First-principles data

r²SCAN+U+rVV10 gives KCu3P3O8F6 [C2/c] a rigidity modulus of 16 GPa and a modulus of elasticity of 44 GPa.
r2SCAN gives LiSbTeO6 [No. 146] (temperature: 300) a largest eigenvalue of κ_lat (r2SCAN, phonon BTE, T = 300 K) of 23.18 W/m-K, a mean κ_lat at 300 K with no phonon–isotope scattering (r2SCAN phonon BTE) of 19.50 W/m-K, a four-phonon scattering fraction for heat-carrying modes at 300 K from the Boltzmann transport equation with r2SCAN of 7.4 %, a r2SCAN BTE mean free path Λ_50 at 50% thermal conductivity accumulation at 300 K of 57.2 nm, a phononic thermal conductivity κ_ph parallel to the crystallographic a axis at 300 K from the BTE at the r2SCAN level of 17.35 W/m-K and a κ_lat,b (300 K, BTE, r2SCAN) of 17.35 W/m-K.
HSE06 predicts that Ca3MoN4 [Pmn21] (temperature: 300) has a lattice thermal conductivity along the c axis at 300 K (BTE, HSE06) of 12.45 W/m-K.
r²SCAN+rVV10 predicts that Rb2TiTeS2 [Cmcm] has a theoretical density of 3.74 g/cm^3, an energy above the lowest-energy combination of other phases of -34 meV per atom and a cohesive energy (E_coh) of 4.03 eV/atom.
vdW-DF3-opt2 predicts that NiAs-type ScTe has an E_f of -1.22 eV/atom.
r2SCAN gives the (331) surface of MnTi3 [No. 225] a work function φ of 3.78 eV.
Boltzmann equation in r²SCAN+rVV10 predicts that In2SnSe [I-42d] has a fraction of the phonon thermal conductivity carried by interband tunneling at 300 K (r2SCAN BTE) of 2.80 % and an average phonon broadening relative to mode frequency at 300 K from the BTE with the r2SCAN functional of 2.10 %.
r2SCAN predicts that the (001) surface of RhSr2O4 [No. 142] has a surface formation energy of 0.67 J/m².
r2SCAN predicts that AlHf3N2 [P63/mmc] has a theoretical density of 11.47 g/cm^3, an energy above the lowest-energy combination of other phases of 31 meV per atom, a cohesive energy (E_coh) of 6.79 eV/atom and a density of states at the Fermi energy of 0.28 per eV per atom.
r2SCAN gives Ag2SrLi2 [No. 123] a theoretical density of 4.52 g/cm^3, an energy above the lowest-energy combination of other phases of 12 meV per atom, a cohesive energy (E_coh) of 2.33 eV/atom and a density of states at the Fermi energy of 0.38 per eV per atom.
r2SCAN gives AuCa3 [No. 221] a magnetic moment per atom of 0.00 μB/atom.
strained cells' levels (r²SCAN, without spin-orbit coupling) predicts that Mg4Te3S [No. 25] has a hole deformation potential of 3.3 eV.